DFT results

Pt2Ni2GeSi3 in Pm (ε_biax = -1% in the (100) plane) was studied in MACE-MPA-0 (machine-learned potential), where its energy relative to the unstrained cell equals 1.829 meV/atom and its mean in-plane stress, positive in tension equals -2.112 GPa.